Li₂AgPb (F4̄3m) | DFT (r2SCAN) | number of electrons in occupied 4d states per Ag atom 9.8 | EF-referenced center of mass of the occupied Ag 4d partial DOS -4.95 eV | number of electrons in occupied 6s states per Pb atom 1.7 | EF-referenced center of mass of the occupied Pb 6s partial DOS -8.82 eV | number of electrons in occupied 6p states per Pb atom 3.6 | EF-referenced center of mass of the occupied Pb 6p partial DOS -2.13 eV
Mg2TaNbN4 (P2/m) | DFT (r2SCAN) | number of electrons in occupied 5d states per Ta atom 3.0 | EF-referenced center of mass of the occupied Ta 5d partial DOS -5.08 eV | number of electrons in occupied 4d states per Nb atom 3.3 | EF-referenced center of mass of the occupied Nb 4d partial DOS -4.52 eV | number of electrons in occupied 2p states per N atom 4.4 | EF-referenced center of mass of the occupied N 2p partial DOS -4.89 eV
VFe₃Ga (Cmcm) | DFT (r2SCAN) | number of electrons in occupied 4p states per Ga atom 2.9 | EF-referenced center of mass of the occupied Ga 4p partial DOS -3.74 eV
K₂LiNbS₄ (P1̄) | r2SCAN+rVV10 | number of electrons in occupied 3p states per K atom 6.0 | occupied K 3p band center relative to the valence band maximum -12.82 eV | number of electrons in occupied 4d states per Nb atom 3.9 | number of electrons in occupied 3p states per S atom 4.8 | occupied S 3p band center relative to the valence band maximum -1.62 eV
K4Ru2H7P4O18 (P21/c) | DFT (r2SCAN) | number of electrons in occupied 3p states per P atom 1.1 | occupied P 3p band center relative to the valence band maximum -7.19 eV | number of electrons in occupied 2p states per O atom 5.0 | occupied O 2p band center relative to the valence band maximum -5.08 eV
BaEuAg2Se2F2 (P4mm) | DFT (r2SCAN) | number of electrons in occupied 4d states per Ag atom 9.9 | EF-referenced center of mass of the occupied Ag 4d partial DOS -5.37 eV | number of electrons in occupied 5p states per Ba atom 5.9 | EF-referenced center of mass of the occupied Ba 5p partial DOS -14.20 eV | number of electrons in occupied 5d states per Eu atom 0.8 | EF-referenced center of mass of the occupied Eu 5d partial DOS -5.49 eV
C₁₄H₁₄N₂ (P1̄) | r2SCAN+rVV10 | number of electrons in occupied 2p states per C atom 2.9 | occupied C 2p band center relative to the valence band maximum -5.30 eV | number of electrons in occupied 1s states per H atom 0.7 | occupied H 1s band center relative to the valence band maximum -6.42 eV | number of electrons in occupied 2p states per N atom 3.4 | occupied N 2p band center relative to the valence band maximum -5.69 eV
KBa₂UO₅ (Immm) | r2SCAN+U | number of electrons in occupied 5f states per U atom 2.6 | occupied U 5f band center relative to the valence band maximum -1.52 eV | number of electrons in occupied 2p states per O atom 4.9 | occupied O 2p band center relative to the valence band maximum -2.66 eV